First-principles data

According to r²SCAN, Si in place of Ru at the Σ = 7 (321) symmetric tilt grain boundary (tilt axis [-111]) in CsCl-type RuAl (substituting for Ru 2.2 Å from the boundary plane, one solute atom per 1.00 nm²) (remark: not checked against measurements) has a segregation energy from a substitutional site in bulk RuAl (negative if bound) of -0.71 eV.